Calculated properties

At the rev-vdW-DF2 on r2SCAN+rVV10 geometries level, one H2O molecule in vitreous ZrO2 (deepest energy well in a single cell, centered 1.95 Å from the closest atom of the undisturbed matrix, with a closest contact of 1.36 Å between H and O) (remark: not checked against measurements; a learned potential made the glass; bonds of the glass change; for the intact gas, which may also react with the glass) shows a solution energy E_sol (gas-phase reference, negative = bound) of -0.10 eV.

At the r²SCAN level, fluorine trapped by the aluminum vacancy in NbAl3 (No. 139) (minimum-energy V_Al site, F neighbors: 1 Al + 2 Nb, incl. E_f(V_Al), μ_F from F2(g), μ_Al from elemental Al) (remark: not checked against measurements) shows a solution energy E_sol excluding zero-point energy of 0.22 eV and a dissolution energy including zero-point vibrational energy of 0.24 eV.

According to HSE06 on r2SCAN geometries, an extra Bi atom in organosilicate glass (SiCOH), CH2 bridge fraction 25% (q = +3, midgap Fermi level, mean over the most stable site in each supercell) (remark: not checked against measurements; the glass is a bond-switching model) has a formation energy with μ_Bi set to the energy of an isolated Bi atom of 6.15 eV.

At the PBEsol on r2SCAN geometries level, an interstitial Cu atom in amorphous hydrogenated silicon nitride, a-SiN:H, containing 20 at.% H (q = +1, midgap Fermi level, mean over the most stable site in each supercell) (remark: not checked against measurements; the glass is a bond-switching model; the glass settled further in some cells; the guest binds to a flaw of the glass in some cells) shows an E_sol vs. bulk Cu of 1.47 eV and a formation energy with μ_Cu set to the energy of an isolated Cu atom of -2.60 eV.

At the PBEsol on r2SCAN geometries level, cobalt interstitial in amorphous Al2O3 (charge 0 e, most stable site in each amorphous cell, cell-averaged) (remark: not checked against measurements; a learned potential made the glass; the glass settled further in some cells; this method may prefer other sites) shows an E_sol vs. bulk Co of 3.39 eV and a formation energy with μ_Co set to the energy of an isolated Co atom of -2.43 eV.

According to PBEsol on r2SCAN geometries, nitrogen-site copper in V2N (No. 162) (lowest-energy inequivalent site, rich limits bounded by the elemental phases or spontaneous vacancy formation, competing compounds not considered) (remark: not checked against measurements) has an E_sol(Cu), V-rich, μ_Cu = E_bulk(Cu) of 3.73 eV and an E_sol(Cu), N-rich, μ_Cu = E_bulk(Cu) of 7.11 eV.

According to r²SCAN, aluminum interstitial in amorphous W2C (largest-void insertion with ionic relaxation, mean of the per-site values) (remark: not checked against measurements; a learned potential made the glass; the glass settled further at some sites) has an E_sol vs. bulk Al of 0.29 eV.

At the rev-vdW-DF2 on r2SCAN+rVV10 geometries level, one H2 molecule in vitreous Al2SiO5 (deepest energy well in a single cell, centered 2.57 Å from the closest atom of the undisturbed matrix, with a closest contact of 2.38 Å between H and O) (remark: not checked against measurements; a learned potential made the glass) shows a solution energy E_sol (gas-phase reference, negative = bound) of 0.08 eV.

According to r²SCAN, an interstitial In atom in organosilicate glass (SiCOH) with one methyl per three Si atoms (q = +1, midgap Fermi level, mean over the most stable site in each supercell) (remark: not checked against measurements; the glass is a bond-switching model) has an E_sol vs. bulk In of 0.82 eV and a formation energy with μ_In set to the energy of an isolated In atom of -1.58 eV.

At the r²SCAN level, nitrogen-site manganese in Mo2N (No. 141) (remark: not checked against measurements; the host's order may not be its lowest; the perfect host can distort, which makes this less sure) shows a heat of solution of manganese (references: bulk Mn, N2) of 4.72 eV.

According to rev-vdW-DF2 on r2SCAN+rVV10 geometries, one Cl2 molecule in porous organosilicate glass (SiCOH) with a CH3:Si ratio of 2:3 (Si27C18O45H54 model) (deepest energy well in a single cell, centered 2.94 Å from the closest atom of the undisturbed matrix, with a closest contact of 2.80 Å between Cl and O) (remark: not checked against measurements; the glass is a bond-switching model; for the intact gas, which may also react with the glass) has a solution energy E_sol (gas-phase reference, negative = bound) of -0.42 eV.

According to PBEsol on r2SCAN geometries, tantalum-site ruthenium in TaC (No. 225) (remark: not checked against measurements) has a Ru impurity formation energy, referenced to bulk Ru and bulk Ta of 3.30 eV.

At the RPBE on rescaled r2SCAN geometries level, argon trapped by the titanium vacancy in TiN (No. 225) (Ar coordinated by 6 N and 12 Ti, vacancy formation energy included, Ar referenced to Ar gas and removed Ti to elemental Ti) (remark: not checked against measurements) shows a solution energy E_sol excluding zero-point energy of 11.19 eV and a ZPE-corrected solution energy (ZPE from r2SCAN) of 11.25 eV.

According to r²SCAN, an extra Ta atom in amorphous Ta36Si14N50 (relaxed from the largest voids, mean over sites) (remark: not checked against measurements; a learned potential made the glass; the glass settled further at some sites) has an E_sol vs. bulk Ta of -0.37 eV.

At the rev-vdW-DF2 on r2SCAN+rVV10 geometries level, one Ne atom in vitreous HfO2 (deepest energy well in a single cell, centered 2.29 Å from the closest atom of the undisturbed matrix, with a closest contact of 2.43 Å between Ne and O) (remark: not checked against measurements; a learned potential made the glass) shows a solution energy E_sol (gas-phase reference, negative = bound) of 0.51 eV.

According to r2SCAN on r2SCAN+rVV10 geometries, one He atom in amorphous Nb2O5 (at one cell's lowest site, centred 2.77 Å from the nearest atom of the undisturbed glass, closest contact He to O 2.80 Å) (remark: not checked against measurements; a learned potential made the glass) has a solution energy E_sol (gas-phase reference, negative = bound) of 0.02 eV.

At the r2SCAN on r2SCAN+rVV10 geometries level, one H2 molecule in amorphous HfSiO4 (at one cell's lowest site, centred 2.63 Å from the nearest atom of the undisturbed glass, closest contact H to O 2.26 Å) (remark: not checked against measurements; a learned potential made the glass) shows a solution energy E_sol (gas-phase reference, negative = bound) of -0.06 eV.

At the rev-vdW-DF2 on r2SCAN+rVV10 geometries level, one NO molecule in amorphous silicon nitride with 20 at.% incorporated H (SiN:H, simulated as Si44N62H26) (deepest energy well in a single cell, centered 2.2 Å from the closest atom of the undisturbed matrix, with a closest contact of 2.25 Å between N and H) (remark: not checked against measurements; the glass is a bond-switching model; the search can miss sites where the gas takes an electron or reacts) shows a solution energy E_sol (gas-phase reference, negative = bound) of -0.09 eV.

At the rev-vdW-DF2 on r2SCAN+rVV10 geometries level, one CO molecule in borophosphosilicate glass (Si28B6P4O75, B:P:Si = 3:2:14) (deepest energy well in a single cell, centered 3.15 Å from the closest atom of the undisturbed matrix, with a closest contact of 2.90 Å between C and B) (remark: not checked against measurements; the glass is a bond-switching model) shows a solution energy E_sol (gas-phase reference, negative = bound) of -0.31 eV.

According to r²SCAN, a molybdenum substitutional in Re (No. 194) (remark: not checked against measurements) has an impurity formation energy of Mo with μ_Mo = E_bulk(Mo) of 0.59 eV.

According to DD-PBE0 on r2SCAN geometries, an extra Cu atom in amorphous TeO2 (charge 0, mean over cells' lowest sites) (remark: not checked against measurements; a learned potential made the glass) has a formation energy with μ_Cu set to the energy of an isolated Cu atom of -2.13 eV.

At the PBEsol on r2SCAN geometries level, an extra cobalt atom in amorphous hydrogenated silicon carbide (a-SiC:H) with H content of 42% (q = +1, midgap Fermi level, mean over the most stable site in each supercell) (remark: not checked against measurements; the glass is a bond-switching model; this method may prefer other sites) shows an E_sol vs. bulk Co of 2.22 eV and a formation energy with μ_Co set to the energy of an isolated Co atom of -3.60 eV.

At the RPBE on r2SCAN geometries level, copper interstitial in amorphous Cu50Ta50 (largest-void insertion with ionic relaxation, mean of the per-site values) (remark: not checked against measurements; a learned potential made the glass) shows an E_sol vs. bulk Cu of 0.56 eV and a dissolution energy at the saddle point of the lowest-barrier hop, relative to bulk Cu of 1.37 eV.

According to r²SCAN, In on Al's site in CuAl2 (I4/mcm) (remark: not checked against measurements) has an In impurity formation energy, referenced to bulk In and bulk Al of 0.67 eV.